Calculated properties

We ran transition-state theory with Eckart tunneling on ωB97M-V//ωB97X-D3(BJ) on ligand exchange between Pt(CH3)2(CO)2 and SiH3N(CH3)2 to give Pt(N(CH3)2)(CH3)(CO)2 and SiH3CH3 in the gas phase (remark: not checked against measurements) and found that its log10 of the reaction probability per collision (100 °C, high-pressure limit) is -34.1, its log10 of the reaction probability per collision (200 °C, high-pressure limit) is -28.5, its log10 of the reaction probability per collision (300 °C, high-pressure limit) is -24.9 and its log10 of the reaction probability per collision (400 °C, high-pressure limit) is -22.3.

When the gas-phase reaction HfCl3F + HCl → HfCl4 + HF is calculated with r2SCAN-D4//ωB97X-D3(BJ) (remark: the same calculation in ωB97M-V missed its lab check on activation energies; the saddle lies below the separated products), the activation enthalpy at 298 K (from separated reactants, singlet path) is 9.9 kJ/mol.

When an F atom (bonded to C; F-C 1.38 Å; one of 3 alike) of intact adsorbed hexafluoroacetylacetone (enol) on Mo(110) (clean surface) (at a coverage of 0.89/nm²) is calculated with RPBE ΔSCF on r2SCAN+rVV10 geometries (remark: not checked against measurements), the core-level F 1s binding-energy shift (relative to F bonded to C in gaseous Hhfac, a mean over 3 such atoms, after adding the adsorbate-free surface's work function) is -2.46 eV.

When Hf on Al's site next to a vacancy of N in wurtzite AlN [P63mc] (charge 0, spin 1, about Cs symmetry, nucleus: Hf with 4 N at 2.07 to 2.90 Å, part of the defect and with the most spin) is calculated with HSE06 (remark: hardly checked against measurements for such a metal; the orbital term is left out, and may be large; the isotropic part lacks core polarization), the isotropic ¹⁷⁷Hf hyperfine coupling a is 22.0 MHz and the axial ¹⁷⁷Hf hyperfine coupling b (A∥ = a + 2b) is 7.46 MHz.

When Y on Hf's site next to a vacancy of O in monoclinic HfO2 [P21/c] (on the O site with 3 Hf neighbours at a mean 2.08 Å, net spin 1 μB at charge 0 and 0 μB at charge -1) is calculated with HISS (remark: the host also self-traps holes; such values missed their lab check), the vertical emission energy if radiative (hole capture at charge -1) is 4.17 eV and the vertical photoionization energy (hole release from charge 0) is 6.16 eV.

When the Langmuir–Hinshelwood step between Ru(hfac)* and H* forming Ru* and Hhfac* on Ru(0001) (Hhfac: hexafluoroacetylacetone (enol), hfac: hexafluoroacetylacetonate) is calculated with harmonic transition-state theory on optB88-vdW//rev-vdW-DF2 (remark: the same calculation in rev-vdW-DF2 missed its lab check on barriers; the barrier may be far too high, as the path may not begin at the reactant's lowest pose; an earlier saddle may be higher), the log10 of the forward rate constant in s⁻¹ (200 °C, per site at unit coverages) is -1.4, the log10 of the forward rate constant in s⁻¹ (300 °C, per site at unit coverages) is 1.2, the log10 of the forward rate constant in s⁻¹ (400 °C, per site at unit coverages) is 3.1 and the log10 of the backward rate constant in s⁻¹ (300 °C, per site at unit coverages) is 4.9.

We ran harmonic transition-state theory on optB88-vdW//rev-vdW-DF2 on the reaction MoO2Cl2* → MoO2Cl* + Cl* on Si-terminated Mo3Si(110) precovered with 5.9 I per nm² (1.35 nm² cell) (remark: the same calculation in rev-vdW-DF2 missed its lab check on clean surfaces' barriers; the barrier may be far too high, as the path may not begin at the reactant's lowest pose; the layer rearranges into a higher form than its reference, and a lower one may exist; may be too fast, as any rise to the separated fragments isn't counted) and found that its log10 of the forward rate constant in s⁻¹ (200 °C) is 0.1, its log10 of the forward rate constant in s⁻¹ (300 °C) is 2.3, its log10 of the forward rate constant in s⁻¹ (400 °C) is 3.8 and its log10 of the reaction probability per collision from the gas (300 °C, if the layer doesn't block it) is -10.4.

When dissolved Mo in HfC [#225] (chemical potentials bounded by the elemental phases or spontaneous vacancy formation, competing compounds not considered) is calculated with optB86b-vdW on r2SCAN geometries (remark: not checked against measurements), the equilibrium activation energy of diffusion as an interstitial, from its most stable site (Hf-rich) is 9.12 eV and the equilibrium activation energy of diffusion as an interstitial, from its most stable site (C-rich) is 10.54 eV.

When an Ag-on-In substitution in bixbyite In2O3 [#206] (6-fold O-coordinated In site, mean distance 2.18 Å, total magnetic moment 0 μB for q = +2 and 1 μB for q = +1) is calculated with HSE06 (remark: a lower electronic state was found; such energies were too low in their lab check), the vertical emission energy if radiative (electron capture at charge +2) is 1.14 eV.

We ran RPBE on interstitial F at the coincidence interface of tetragonal MoSi2(110) with TiN(001) (one solute atom per 1.06 nm², matched at 6:12 surface cells, rotated by 1.7°, TiN strained by 2.7% and -3.8%) (remark: not checked against measurements; an idealized interface, with no sites tried inside the TiN) and found that its segregation energy from an interstitial site in bulk MoSi2 (negative if bound) (most stable site) is -3.78 eV.

When an ordered monolayer of the thiol C2H6S (R-SH → RS* + ½ H2, R = ethyl) on unmodified platinum (111) (packing density 4.28 molecules/nm², 2 per supercell) is calculated with r2SCAN+rVV10 on rev-vdW-DF2 geometries (remark: this kind of calculation missed its lab check; such changes were mostly too negative), the change in work function on coating is -2.26 eV.

When the intermediate in the aqueous cleavage of the Si-N bond of Si(NH2)3-NH2 (a cluster model of silicon nitride) by H3PO4 (2 further explicit waters, etchant at 1 mol/L, associative path; at this point: adduct) is calculated with ωB97M-V/SMD//B3LYP-D4, the Si-N Wiberg bond order (bond to the leaving group) is 0.44, the intrinsic atomic orbital charge on the central Si is 1.74 e, the intrinsic atomic orbital charge on the leaving N is -0.76 e and the Si-O Wiberg bond order (new bond) is 0.63.

We ran r2SCAN with half a core hole on an O atom (neighbours Ga at 1.90 Å (which has 5 O), In at 2.10 Å (6 O), In at 2.15 Å (6 O)) in non-crystalline In–Ga–Zn oxide with [In]:[Ga]:[Zn] = 3:2:1 (non-defective cell, melt-quench realization 3, spectrum broadened by 1 eV, photon energies calibrated using the experimental ZnO peak) (remark: not checked against measurements; a learned potential made the glass) and found that its peak cross-section of the O K-edge absorption (1st of 2 peaks) is 0.92 Mb and its peak cross-section of the O K-edge absorption (2nd of 2 peaks) is 0.99 Mb.

When a regular O atom near the interface of SiO2 on Si0.5Ge0.5(001) strained to Si (0.1 Å into the Si0.5Ge0.5 from interface 2, total charge +1, reaction: H in a bond of the channel → H on the interface's O) is calculated with r2SCAN (remark: one path at one site in one model; more than one step, with one saddle converged; only H's modes are counted; not checked against measurements), the zero-point correction to the forward barrier (with hydrogen) is -0.109 eV, the zero-point correction to the forward barrier (with deuterium) is -0.077 eV, the zero-point correction to the reverse barrier (with hydrogen) is -0.217 eV, the zero-point correction to the reverse barrier (with deuterium) is -0.153 eV, the zero-point correction to the reaction energy (with hydrogen) is 0.108 eV and the zero-point correction to the reaction energy (with deuterium) is 0.076 eV.

We ran RPBE//r2SCAN+rVV10 on the removal of one surface atom as H2O(g) on initially bare tetragonal SrTiO3(001), SrO-ended, after adsorbing 7.4 HF per nm² (1.21 nm² cell) (remark: not checked against measurements; a rebuilt layer, which a real surface needn't reach; an upper bound) and found that its removal energy (at the easiest site found, with any ligands taken from the surface) is 0.45 eV.

We ran PBEsol ΔSCF on HSE06 geometries on a Hf atom (bonded to 7 O at 2.03 to 2.35 Å; 2.8 Å from the defect's centre; 3.1 Å into the amorphous HfO2 from the interface) at an O vacancy with added H (charge +1; 1.7 Å into the amorphous HfO2 from the interface) in a stack of Si(001)–HfO2 interface (remark: atoms' shifts narrowly missed their lab check; one small model of the interface; atoms move off their sites; the passivant doesn't stay bonded at the defect; the frozen core made Hf's shifts 21% too large in test molecules) and found that its core-level Hf 4f binding-energy shift (relative to the mean line inside the amorphous HfO2 without the defect) is 0.18 eV, its initial-state part of the Hf 4f shift (relative to the mean line inside the amorphous HfO2 without the defect) is 0.37 eV and its final-state (screening) part of the Hf 4f shift (relative to the mean line inside the amorphous HfO2 without the defect) is -0.19 eV.

When an In atom (bonded to 5 O; to 6 O without the defect; 2.90 Å from the defect) at an O vacancy holding one H (charge -1; as H on metal; the missing O was bonded to 1 In and 2 Ga; nearest metals Ga at 1.7 Å, Ga at 1.9 Å, In at 1.9 Å, In at 3.2 Å and In at 3.3 Å) in amorphous In-Ga oxide (In:Ga = 2:1) is calculated with LAK on r2SCAN geometries (remark: such values missed their lab check, which had only other elements; a learned potential made the glass; it may ionize in a larger cell; metals trap two of the electrons, and in HSE06 such forms are almost never as stable as charge +1; the sign means little, as η is near 1), the quadrupole coupling C_Q of ¹¹⁵In is 223 MHz.

We ran HSE06 on r2SCAN geometries on V on Si's site at the C core of the Lomer edge dislocation in SiC [F-43m] (Burgers vector 1/2⟨110⟩, line along ⟨110⟩, glide plane (001), core structure: 5/7 ring, one defect per 12.3 Å of line) (remark: not checked against measurements; the crystal between the cell's cores is strongly sheared) and found that its most stable charge state (at the core, Fermi level at mid-gap) is 0.00 e, its most stable charge state (in the bulk, Fermi level at mid-gap) is 1 e, its transition level above the bulk valence band (+1/0, at the core) is 0.67 eV, its transition level above the bulk valence band (0/-1, at the core) is 1.24 eV, its transition level above the bulk valence band (+1/0, in the bulk) is 1.16 eV and its transition level above the bulk valence band (0/-1, in the bulk) is 2.08 eV.

We ran HSE06 on r2SCAN geometries on an O atom (bonded to 1 Ga and 3 Zn; 2.21 Å from the defect) at interstitial H (charge -1; as a hydroxyl; nearest metals Ga at 2.4 Å, Ga at 2.6 Å, Zn at 2.6 Å, Zn at 2.8 Å and Zn at 3.0 Å) in amorphous Ga-Zn-O with Ga:Zn = 1:2 (remark: such values missed their lab check; a learned potential made the glass; metals trap two of the electrons, and in HSE06 such forms are almost never as stable as charge +1) and found that its quadrupole coupling C_Q of ¹⁷O is -2.65 MHz.

We ran r2SCAN on a (210) slab of LiF [#225] (16.1 Å thick slab, relaxed (1×1) surface cell, cleaved between planes 0.89 Å apart, both surfaces terminated by Li and F, topmost F atom) and found that its outward displacement from the bulk site is 0.01 Å, its lateral displacement from the bulk site is 0.14 Å, its Bader charge is -0.91 e and its shortest F-Li distance is 1.877 Å.

We ran rev-vdW-DF2//r2SCAN+rVV10 on the reaction N-H* + N-Zr(NMe2)3* → (N)2Zr(NMe2)2* + HNMe2 (later ligand exchange; following N-H* + Zr(NMe2)4 → N-Zr(NMe2)3* + HNMe2; the grafted Zr is bonded to one NH and one NH2 of the surface) on (0001) face of β-Si3N4 bearing 6.0 NH2 and 6.0 NH per 100 Å² (cell area 1.50 nm²) (remark: not checked against measurements) and found that its reaction energy (to the separated products, at the best site found) is 0.35 eV.

We ran B3LYP-D4/C-PCM on the first intermediate in the aqueous cleavage of the Si-O bond of Si(OH)3-OB(OH)3⁻ (a cluster model of borosilicate glass) by H3PO4 with H3O⁺ (3 further explicit waters, etchant at 1 mol/L, its parts already together, associative path; at this point: adduct) and found that its Si-O distance (bond to the leaving group) is 1.667 Å.

We ran r2SCAN+rVV10 with HSE06 band edges on interstitial Mg in rocksalt PbSe [#225] (chemical potentials referenced to the elemental phases) (remark: a lower state may be missing; not checked against measurements) and found that its formation energy with Fermi level in mid gap is -0.56 eV and its most stable charge with Fermi level in mid gap is 2 e.

We ran r2SCAN on HSE06 geometries on a Hg-on-Si substitution in zincblende Si0.5Ge0.5 (an ordered alloy, charge +1, spin 3/2, about Td symmetry, nucleus: Si with 4 Ge at 2.40 Å, 6.8 Å from the atom with the most spin, mean of 12 alike, the higher in isotropic coupling's size of 2 such) (remark: the ground state is unsure; probably depends on the cell's size; sensitive to the k-mesh) and found that its net spin on the atom (in its Voronoi cell) is 0.002 electrons.

When the complex formed by an Y-on-Al substitution and a La-on-Al substitution in alpha-Al2O3 (charge +1, spin 1/2, about C1 symmetry, nucleus: O with 4 Al at 1.82 to 1.98 Å, 2.76 Å from the atom with the most spin) is calculated with DD-PBE0 on HSE06 geometries, the isotropic ¹⁷O hyperfine coupling a is -3.56 MHz, the axial ¹⁷O hyperfine coupling b (A∥ = a + 2b) is -3.46 MHz, the quadrupole coupling eQVzz/h of ¹⁷O is 2.34 MHz and the net spin on the atom (in its Voronoi cell) is 0.018 electrons.

We ran DLPNO-CCSD(T)/CBS//B3LYP-D4 plus ωB97M-V/SMD solvation on Si–Si hydrolysis of SiH2F-SiH3 (silicon cluster model, aqueous, NH3-assisted) (extra explicit waters: 3, etchant: 1 M, mechanism: associative) (remark: this method missed its lab check; the change with temperature is unreliable) and found that its log10 of the Eyring rate per bond in s⁻¹ (80 °C, 1 mol/L of etchant) is 3.2.

We ran r2SCAN on an O atom (bonded to 3 In and 1 Zn; to 2 In and 1 Zn without the defect; 2.52 Å from the defect) at an O vacancy with one H 2.3 Å away (charge -1; as H on metal; the missing O was bonded to 1 In and 2 Ga; the metals nearest to the vacant site are Ga at 1.7 Å, In at 1.7 Å, Ga at 2.2 Å, Zn at 3.2 Å and In at 3.2 Å) in non-crystalline In–Ga–Zn oxide with [In]:[Ga]:[Zn] = 2:1:1 (remark: such values missed their lab check; a learned potential made the glass; it may ionize in a larger cell; metals trap two of the electrons, and in HSE06 such forms are almost never as stable as charge +1; the sign means little, as η is near 1) and found that its quadrupole coupling C_Q of ¹⁷O is -3.61 MHz and its field-gradient asymmetry η is 0.97.

We ran CCSD(T)//ωB97X-D3(BJ) on gas-phase abstraction from RuF5 by GeH3 to form RuF4 and GeH3F (remark: the same calculation in ωB97M-V missed its lab check on transition metals' reaction enthalpies) and found that its reaction enthalpy at 298 K is -298.0 kJ/mol.

We ran HSE06 on the complex formed by a N-on-O substitution and a Ga-on-Zr substitution in m-ZrO2 (charge -1, spin 1/2, on the O site with 3 Zr at a mean 2.09 Å, about C1 symmetry, nucleus: Ga with 5 O at 1.93 to 2.16 Å and 1 N at 1.98 Å, part of the defect, 1.98 Å from the atom with the most spin) (remark: this charge is never the stable one; the isotropic part lacks core polarization) and found that its principal ⁶⁹Ga hyperfine value (smallest in size) is -150 MHz, its principal ⁶⁹Ga hyperfine value (middle in size) is -154 MHz and its principal ⁶⁹Ga hyperfine value (largest in size) is -157 MHz.

When N/WC(0001) (W-terminated, clean), single adatom is calculated with r2SCAN+rVV10, the distance to the nearest W atom (at its lowest site) is 2.01 Å, the height above the clean surface's outermost atom (at its lowest site) is 1.18 Å, the Bader charge (at its lowest site) is -1.34 e and the magnitude of its Hirshfeld spin moment (at its lowest site) is 0.00 μB.

We ran rev-vdW-DF2 on a 5-layer stack of BN in Ab Ba Ac Cb Bc stacking (sites lettered from the bottom, anions in capitals) (remark: not checked against measurements; this method probably binds layers somewhat too strongly) and found that its interlayer binding energy (per interface) is 21.23 meV/Å².

We ran transition-state theory on r2SCAN+rVV10 on the ligand transfer F* + HCl → Cl* + HF, which hands Cl to the added Ga atom (originally bonded to 6 F) on GaF3(01-12) with one added GaF3 unit (2.01 nm² cell) (remark: this method missed its lab check on barriers; a barrierless path may exist; a surface atom is also pulled from its site; the saddle may be that of another motion) and found that its log10 of the rate of crossing the barrier in s⁻¹ (from the gas at 1 Torr, per free site, 150 °C) is 1.3, its log10 of the rate of crossing the barrier in s⁻¹ (from the gas at 1 Torr, per free site, 250 °C) is 1.5, its log10 of the rate of crossing the barrier in s⁻¹ (from the gas at 1 Torr, per free site, 350 °C) is 1.7, its log10 of the rate constant of crossing the barrier in s⁻¹ (from the adsorbed state, 150 °C) is 7.7, its log10 of the rate constant of crossing the barrier in s⁻¹ (from the adsorbed state, 250 °C) is 8.5 and its log10 of the rate constant of crossing the barrier in s⁻¹ (from the adsorbed state, 350 °C) is 9.0.